First-principles data

1. SiCl4 adsorbed on Ru/Si-terminated CsCl-type RuSi(110) precovered with 6.2 CO per nm², simulation cell of 0.97 nm² in the surface plane: rev-vdW-DF2 (remark: this method missed its lab check on clean surfaces) surface binding energy of the adsorbate, Eb (negative if bound) -0.44 eV, adsorption energy relative to that on the clean surface (positive = destabilized) -0.02 eV
2. CH4 adsorbed on fluorinated rutile GeO2(110), with 5.6 terminal F and 5.6 bridging F per nm², coverage 0.93 per nm², intact: HSE06-D3//r2SCAN+rVV10 (remark: not checked against measurements; depends on the slab's thickness) adsorption energy, negative when adsorption is favourable -0.16 eV
3. I* on Ni/Si-terminated NiSi(111) bearing 5.2 I* per nm², simulation cell of 1.16 nm² in the surface plane: RPBE//rev-vdW-DF2 (remark: the same calculation in rev-vdW-DF2 missed its lab check on clean surfaces; the layer rearranges into a higher form than its reference, and a lower one may exist) surface binding energy of the adsorbate, Eb (negative if bound) -0.97 eV, adsorption energy relative to that on the clean surface (positive = destabilized) 1.36 eV
4. BCl₃ on a suspended single layer of MoSe₂, intact molecule, surface coverage 0.66 nm^-2: ωB97M-V//r2SCAN+rVV10 (remark: not checked against measurements) adsorption energy, negative when adsorption is favourable -0.44 eV
5. Al(CH3CH(CH2)CH3)3 adsorbed on Al/Sc-terminated Al3Sc(111) precovered with 5.4 I per nm², 2.03 nm² cell: optB88-vdW//rev-vdW-DF2 (remark: the same calculation in rev-vdW-DF2 missed its lab check on clean surfaces) surface binding energy of the adsorbate, Eb (negative if bound) -1.06 eV
6. Cl₂ on bare hex-La₂O₃(0001), intact molecule, surface coverage 0.83 nm^-2: RPBE-D3//r2SCAN+rVV10 (remark: not checked against measurements; partly dissociated, with a bond stretched by over 18%) adsorption energy, negative when adsorption is favourable -0.74 eV
7. SiBr₄ on the fully Si–H terminated Si(111) surface, intact molecule, surface coverage 0.87 nm^-2: RPBE-D3//r2SCAN+rVV10 (remark: not checked against measurements) adsorption energy, negative when adsorption is favourable -0.37 eV
8. adsorbed atomic Cl on Si-terminated NbSi₂(101̄2) precovered with 13.7 × 10¹⁴ F atoms/cm², simulation cell of 1.53 nm² in the surface plane: optB88-vdW//rev-vdW-DF2 (remark: the same calculation in rev-vdW-DF2 missed its lab check on clean surfaces; the surface itself rearranges; may include a further rebuilding of the surface) surface binding energy of the adsorbate, Eb (negative if bound) -3.21 eV, adsorption energy relative to that on the clean surface (positive = destabilized) 0.46 eV
9. Cu(iPr-amd) adsorbed on Al/Cu-terminated η2-CuAl(001) (axes b < c < a), iPr-amd: N,N'-diisopropylacetamidinate: RPBE//rev-vdW-DF2 (remark: the same calculation in rev-vdW-DF2 missed its lab check) surface binding energy of the adsorbate, Eb (negative if bound) -2.65 eV, formation energy w.r.t. Cu(s) + CH₄(g) + NH₃(g) + H₂(g) 8.21 eV
10. HNMe2 adsorbed on GaAs(110), with one OH on each top Ga and one H on each top As, intact molecule, surface coverage 0.74 nm^-2: HSE06-D3//r2SCAN+rVV10 (remark: not checked against measurements; the surface is metastable, as it has a lower form; at best metastable, as a reacted form is lower in r2SCAN+rVV10; a bond of the surface opens) adsorption energy, negative when adsorption is favourable -0.88 eV
11. Ti(NMe2)4 adsorbed on fluorinated bixbyite In2O3(111), with 3.4 bridging F per nm², intact molecule, surface coverage 0.56 nm^-2: RPBE-D3//r2SCAN+rVV10 (remark: not checked against measurements; a bond of the surface opens) adsorption energy, negative when adsorption is favourable -1.98 eV
12. CH₃CH₂CH₃(ads) on NiAl(100) with Al termination: r2SCAN+rVV10//rev-vdW-DF2 (remark: the same calculation in rev-vdW-DF2 missed its lab check) surface binding energy of the adsorbate, Eb (negative if bound) -0.28 eV, E_f (vs. CH₄(g), H₂(g)) 1.23 eV
13. CH₃ adsorbed on Si-terminated tetragonal MoSi₂(112) precovered with 4.0 PF₃ per nm², simulation cell of 1.24 nm² in the surface plane: r2SCAN+rVV10//rev-vdW-DF2 (remark: the same calculation in rev-vdW-DF2 missed its lab check on clean surfaces; the surface itself rearranges; the layer rearranges into a lower form than its reference; an adsorbed state may be short-lived; the layer has a lower arrangement that the search missed; the search may have missed a lower arrangement of the layer) surface binding energy of the adsorbate, Eb (negative if bound) -2.88 eV
14. NiCl2 adsorbed on Si-terminated NiSi2(111) precovered with 3.5 N(CH3)2 per nm², 1.15 nm² cell: r2SCAN+rVV10//rev-vdW-DF2 (remark: the same calculation in rev-vdW-DF2 missed its lab check on clean surfaces; it may split as it lands) surface binding energy of the adsorbate, Eb (negative if bound) -2.36 eV, adsorption energy relative to that on the clean surface (positive = destabilized) 0.40 eV
15. TaI₅ on Al-terminated Al₃Ta(110) with 17.2 preadsorbed Al atoms per nm², simulation cell of 1.4 nm² in the surface plane: optB88-vdW//rev-vdW-DF2 (remark: the same calculation in rev-vdW-DF2 missed its lab check on clean surfaces; the surface itself rearranges) surface binding energy of the adsorbate, Eb (negative if bound) -2.34 eV
16. atomic Cl adsorbed on Si-terminated TaSi2(10-12) precovered with 11.8 Si per nm², 1.53 nm² cell: RPBE//rev-vdW-DF2 (remark: the same calculation in rev-vdW-DF2 missed its lab check on clean surfaces) surface binding energy of the adsorbate, Eb (negative if bound) -3.40 eV, adsorption energy relative to that on the clean surface (positive = destabilized) -0.29 eV
17. Rh(100) slab with adsorbed atomic F: rev-vdW-DF2 (remark: this method missed its lab check) surface binding energy of the adsorbate, Eb (negative if bound) -4.03 eV, E_f (vs. HF(g), H₂(g)) -0.14 eV
18. CH3 adsorbed on Ru(0001) precovered with 11.8 F per nm², 1.02 nm² cell: optB88-vdW//rev-vdW-DF2 (remark: the same calculation in rev-vdW-DF2 missed its lab check on clean surfaces) surface binding energy of the adsorbate, Eb (negative if bound) -1.66 eV, adsorption energy relative to that on the clean surface (positive = destabilized) 0.68 eV
19. BCl₃ adsorbed on AlN(101̄0), with one F on each top Al and one H on each top N, intact molecule, surface coverage 1.08 nm^-2: ωB97M-V//r2SCAN+rVV10 (remark: not checked against measurements; at best metastable, as a reacted form is lower in r2SCAN+rVV10) adsorption energy, negative when adsorption is favourable -0.51 eV
20. MoO₂Cl₂(ads) on clean Ni(100), intact molecule, surface coverage 1.04 nm^-2: vdW-DF2 (remark: the same calculation in r2SCAN+rVV10 missed its lab check; at best metastable, as a reacted form is lower in r2SCAN+rVV10) adsorption energy, negative when adsorption is favourable -1.40 eV
21. Cl* on Co/Si-terminated CoSi(100) with 3.4 N(CH₃)₂* per nm², simulation cell of 1.17 nm² in the surface plane: rev-vdW-DF2 (remark: this method missed its lab check on clean surfaces) surface binding energy of the adsorbate, Eb (negative if bound) -3.61 eV, adsorption energy relative to that on the clean surface (positive = destabilized) -0.16 eV
22. N₂ on Ir(100): rev-vdW-DF2 (remark: this method missed its lab check) surface binding energy of the adsorbate, Eb (negative if bound) -0.70 eV, E_f (vs. NH₃(g), H₂(g)) 0.99 eV
23. dicobalt hexacarbonyl tert-butylacetylene adsorbed on bare Al(111), coverage 0.91 per nm², intact: rev-vdW-DF2 (remark: the same calculation in r2SCAN+rVV10 missed its lab check; at best metastable, as a reacted form is lower in r2SCAN+rVV10) adsorption energy, negative when adsorption is favourable -0.78 eV
24. SiMe3(NHSiMe3) adsorbed on α-cristobalite SiO2(101) with 4.9 F per nm², intact molecule, surface coverage 0.61 nm^-2: ωB97M-V//r2SCAN+rVV10 (remark: not checked against measurements) adsorption energy, negative when adsorption is favourable -0.63 eV